First-principles data

4-fold vacancy in ZrO₂ (Δμ(O) = −2 eV)
functional: VASP (HSE06 single points, Freysoldt)
first-electron lattice relaxation energy E_rel: 1.25 eV
optical trap depth of the first electron: 3.23 eV
effective correlation energy U: 0.326 eV
binding energy Eb: 0.000 eV

fourfold-coordinated vacancy adjacent to Sn in HfO₂ at Δμ(O) = −3.9 eV
functional: VASP (PBEsol, Makov-Payne)
first-electron lattice relaxation energy E_rel: 1.39 eV
effective correlation energy U: -0.494 eV